Simulation summary

formula & symmetry & system & functional & result \\
\hline
Sc5As3P & P4/nmm & - & DFT-r2SCAN & heat of formation -1.45 eV/atom \\
LaBiTiO$_{6}$ & P312, No. 149 & - & DFT-PBE & volume 14.7 Å³/atom \\
NiSc$_{2}$TiO$_{6}$ & R3, No. 146 & - & r²SCAN+U & net magnetic moment μ 0.00 μB/atom \\
PtAu$_{7}$In$_{2}$ & Cmmm, No. 65 & spin-restricted & DFT-r2SCAN & K$_{0}$ 145 GPa \\
Zn$_{4}$InP & F$\bar{4}$3m, No. 216 & - & DFT-HSE06 & volume 59.8 Å³/atom \\
Y$_{2}$MnFeO$_{6}$ & P2$_{1}$/c, No. 14 & - & r²SCAN+U & volume 11.3 Å³/atom \\
La$_{2}$MgSi$_{2}$ & P4/mbm, No. 127 & - & DFT-r2SCAN & volume 25.5 Å³/atom \\
NaLu$_{3}$CO$_{3}$ & Pm$\bar{3}$m, No. 221 & - & DFT-r2SCAN & ρ 9.68 g/cm³; E$_{hull}$ (compound itself excluded from the hull) 24 meV atom⁻¹; cohesive energy 6.32 eV/atom; total DOS at the Fermi energy 0.01 per eV per atom \\